hybrid DFT (HSE06) predicts that a TiSnSb(100) slab (Fddd) (thickness t = 8.2 Å) (remark: doubtful: it includes the strain energy of another functional's geometry) has a surface energy of 1.19 J/m².
hybrid DFT (HSE06) predicts that Pd5Zn (C2/m) has a calculated band gap of 0.00 eV.
hybrid DFT (HSE06) gives a neutral As vacancy (site 2 of 7) in In3GaAl3As7 (Imm2) (28-atom cell, from the pure elements) (remark: doubtful: it includes the strain energy of another functional's geometry) a formation energy of 4.09 eV.
DFT (r2SCAN) predicts that Ca2RhPt3Si4 (C222) has a density of states within about 0.4 eV of the Fermi level of 0.366 states/eV per atom.
WC gives galena (PbS) (Fm-3m) a calculated widest gap near the Fermi level of 0.272 eV and a calculated gap between filled and empty levels of 0.272 eV. Measurements on it find a band gap of 0.4 eV (galena).
r2SCAN+D3(BJ) predicts that In2Al2SSe3 (Pm) has a density of 4.385 g/cm³, a mean distance to the nearest neighbour of 2.433 Å, a lattice constant a of 6.628 Å, a lattice constant b of 3.799 Å, a lattice constant c of 8.596 Å and a β of the conventional cell of 104.8 °.
DFT (PBEsol) gives Au3Ag5 (I-4m2) an elastic constant C33 of 164.2 GPa, an elastic constant C44 of 52.36 GPa, a Poisson's ratio (Hill average) of 0.381, a longitudinal speed of sound in a polycrystal of 3.647 km/s, a transverse speed of sound in a polycrystal of 1.597 km/s and an elastic Debye temperature of 209.8 K.
DFT (PBEsol) gives the V_Se^{0} defect in shandite-type Pd3Pb2Se2 (28 atoms per supercell, pure elements as reference) a formation energy of 2.09 eV.
DFT (r2SCAN) predicts that a neutral Al vacancy (site 2 of 4) in TiWPt2Al4 (Pmm2) (32-atom cell) has a mean outward shift of the defect site's first shell of neighbours of -0.036 Å and a largest shift of a host atom of 0.103 Å.
DFT (PBEsol) predicts that the (100) surface of KLi2F3 (I4/mmm) (3.8 Å film) has an ionization energy of 7.15 eV.
DFT (r2SCAN) predicts that a neutral Cl vacancy in NaGeCl3 (R3c) (30-atom cell) has a calculated widest gap near the Fermi level of 2.193 eV and a calculated gap between filled and empty levels of 1.514 eV.
BEEF-vdW predicts that the V_S^{0} defect (3-fold site) in Rh3S8 (R-3) (33-atom supercell) has a density of states within about 0.4 eV of the Fermi level of 0.313 states/eV per atom.
r2SCAN+rVV10 gives a neutral Ni vacancy (14-fold site) in Pt2Ni3Al5 (P4/mmm) (40-atom cell) a density of states within about 0.4 eV of the Fermi level of 0.377 states/eV per atom.
PET-OMat-S (machine-learned potential) gives the B_Te defect in A15 Nb3Te (substitution level 1/8) a substitution energy of 1.65 eV.
DFT (LDA) gives a (110) surface slab of Ru4CuAl5 (parent-cubic {310} orientation, thickness of about 9 Å, with replacement of the outermost ruthenium by nickel) a density of states within about 0.2 eV of the Fermi level of 0.524 states/eV per atom.
hybrid DFT (HSE06) gives a MnFe3Co(100) slab (Imm2) (thickness t = 4.8 Å) (remark: doubtful: the cells may differ in a second way, such as a distortion that only some of them made, so their differences needn't come from the stated change) a magnetic moment of 2.90 μB per atom.
BEEF-vdW predicts that a BaRh2In(10-10) slab (R-3m) (thickness t = 8.0 Å) (remark: doubtful: it includes the strain energy of another functional's geometry) has a surface energy of 0.99 J/m².
BEEF-vdW gives the (010) surface of TiVO4 (Pmc21) (8.7 Å film) a magnetic moment of 0.17 μB per atom.
DFT (PBEsol) predicts that a neutral C-on-N antisite (site 2 of 2) in Zr8Ge2C3N3 (P-3m1) (48-atom cell, from the pure elements) has a formation energy of 1.51 eV.
DFT (PBEsol) gives Zr2Si (I4/mcm) a density of states within about 0.4 eV of the Fermi level of 0.600 states/eV per atom.
hybrid DFT (HSE06) predicts that a Sc3Rh2(0001) slab (P-3m1) (thickness t = 11.0 Å) has a calculated band gap of 0.00 eV.
PET-OMat-S (machine-learned potential) predicts that CoNi (P-6m2) has a volume of 10.8 Å³ per atom.
DFT (r2SCAN) predicts that the Au_Pd defect in PdNi3GeSi3 (R3) (substitution level 1/4) has a substitution energy of 2.16 eV.
MS0 gives the Sn_As defect in ZrNi5As (P4/mmm) (substitution level 1/4) (remark: doubtful: it includes the strain energy of another functional's geometry) a substitution energy of 1.11 eV.
vdW-DF-cx gives a (100) film of HfNb2Si2 (about 10 Å thick (on the ordered crystal's own axes), with Zr for the outermost Nb) a work function of 3.32 eV.
RPA@r2SCAN gives WMoSTe2Se (Pm) an energy of mixing from WMoSSe3 and WMoSTe3 in the Pm structure of 4.467 meV/atom.
DFT (LDA) gives Ca2AsH (P4/nmm) (remark: doubtful: it includes the strain energy of another functional's geometry) a formation energy of -1.04 eV per atom.
r2SCAN+rVV10 gives a CoPS(110) slab (Pmn2_1) (thickness t = 13.3 Å) an ionization energy of 5.12 eV.
hybrid DFT (HSE06) gives the V_Sr^{0} defect in SrZnBi2 (I4/mmm) (32-atom supercell) a density of states within about 0.4 eV of the Fermi level of 0.233 states/eV per atom.
DFT (PBEsol) gives a CoPt5(110) slab (P4/mmm) (thickness t = 7.7 Å) a work function of 5.58 eV.
PBEsol+DMFT predicts that KLaFe2O6 (P4/mmm) has a largest lasting moment of a d shell in the paramagnet of 3.709 μB and a largest instantaneous moment of a d shell of 3.878 μB.
DFT (r2SCAN) predicts that a TiNb4(110) slab (C2/m) (thickness t = 13.0 Å) has a density of states within about 0.2 eV of the Fermi level of 1.382 states/eV per atom.